crystal; case; method; result
gaseous V(NMe2)4; name: tetrakis(dimethylamido)vanadium; ωB97M-V//ωB97X-D3(BJ); "V 3d share of the orbital emptied by vertical ionization 93 %; C 2p share of the orbital emptied by vertical ionization 4 %; root-mean-square radius of the orbital emptied by vertical ionization 1.1 Å"
gaseous V(NH2)2; name: diamidovanadium; ωB97M-V//ωB97X-D3(BJ); "V 3d share of the orbital emptied by vertical ionization 58 %; V 4s share of the orbital emptied by vertical ionization 36 %; N 2p share of the orbital emptied by vertical ionization 4 %; root-mean-square radius of the orbital emptied by vertical ionization 1.4 Å"
gaseous V(vinyl)Cl3; name: trichloro(vinyl)vanadium; ωB97M-V//ωB97X-D3(BJ); "V 3d share of the orbital emptied by vertical ionization 77 %; Cl 3p share of the orbital emptied by vertical ionization 19 %; root-mean-square radius of the orbital emptied by vertical ionization 1.3 Å"
gaseous VEtCl3; name: trichloro(ethyl)vanadium; ωB97M-V//ωB97X-D3(BJ); "V 3d share of the orbital emptied by vertical ionization 76 %; Cl 3p share of the orbital emptied by vertical ionization 19 %; root-mean-square radius of the orbital emptied by vertical ionization 1.3 Å"
gaseous VCl3(SH); name: trichloro(sulfanyl)vanadium; ωB97M-V//ωB97X-D3(BJ); "V 3d share of the orbital emptied by vertical ionization 73 %; Cl 3p share of the orbital emptied by vertical ionization 21 %; root-mean-square radius of the orbital emptied by vertical ionization 1.4 Å"
gaseous V(O)H; name: hydridooxovanadium; ωB97M-V//ωB97X-D3(BJ); "V 3d share of the orbital emptied by vertical ionization 78 %; V 4s share of the orbital emptied by vertical ionization 12 %; H 1s share of the orbital emptied by vertical ionization 7 %; root-mean-square radius of the orbital emptied by vertical ionization 1.2 Å"
gaseous V(OH)4; name: tetrahydroxovanadium; ωB97M-V//ωB97X-D3(BJ); "V 3d share of the orbital emptied by vertical ionization 77 %; O 2p share of the orbital emptied by vertical ionization 13 %; share of the orbital emptied by vertical ionization that lies outside the free atoms' occupied shells 4 %; root-mean-square radius of the orbital emptied by vertical ionization 1.1 Å"
gaseous VH4; name: vanadium tetrahydride; ωB97M-V//ωB97X-D3(BJ); "V 3d share of the orbital emptied by vertical ionization 98 %; root-mean-square radius of the orbital emptied by vertical ionization 0.8 Å"